NaEuAsS4 (#40) by r²SCAN -> mean Bader charge on sodium atoms 0.87 e, mean Bader charge on europium atoms 1.59 e, mean Bader charge on arsenic atoms 1.14 e, mean Bader charge on sulfur atoms -0.90 e
CsCl-type ScAu by r²SCAN -> mean Bader charge on scandium atoms 1.66 e, mean Bader charge on gold atoms -1.66 e
Ca2PtSi3 (#191) by r²SCAN -> smallest silicon–silicon separation d_min 2.35 Å, first-neighbor distance r(Pt–Si) 2.37 Å, first-neighbor distance r(Ca–Pt) 3.18 Å, first-neighbor distance r(Ca–Si) 3.18 Å
Sr2CrWO6 (#139) by r2SCAN+U shifted to the HSE06 gap -> n(0) 2.30, electronic contribution to the dielectric constant 5.31, refractive index at 589 nm 2.46, Δn (long-wavelength limit) 0.061, double refraction for 589 nm light 0.067, direct-transition absorption onset at α = 1 × 10⁴ cm⁻¹ 2.70 eV
NaTlB2Cl8 (R-3) by r2SCAN+rVV10 -> mean atomic volume 23.0 Å3/atom
MgTiIrIn (#99) by r²SCAN -> bare plasma frequency ω_pl 1.76 eV, RMS Fermi velocity 4.14 ×10⁵ m/s, bulk resistivity × electron mean free path 70.9 ×10⁻¹⁶ Ω m², minimum plasma frequency 1.43 eV, Drude plasma energy (maximum over directions) 2.27 eV, ρ × λ (best axis) 44.8 ×10⁻¹⁶ Ω m²
Y3MoB7 (#63) by r²SCAN -> formation energy -0.64 eV/atom
CsAuBr2Cl6 (P1) by r2SCAN+rVV10 -> principal EFG component V_zz at the Cs site 1.92 ×10²¹ V/m², Cs-site field-gradient asymmetry parameter 0.85, magnitude of the Cs quadrupole coupling constant 0.159 MHz, maximum cesium nuclear quadrupole resonance (NQR) frequency 0.031 MHz